TiN(111) with a full monolayer of O at the next-layer N lattice sites and 1/3 ML H bonded to O, reaction Mo(C6H6)2 → Mo(C6H6)* + C6H6, slab cell with a surface area of 0.93 nm² by optB88-vdW//r2SCAN+rVV10 (remark: r2SCAN+rVV10 missed its lab check on barriers; a lower path may exist; a structure isn't fully relaxed) => ΔE‡ (from the adsorbed state) 1.67 eV, transition-state energy relative to the separated reactants 0.56 eV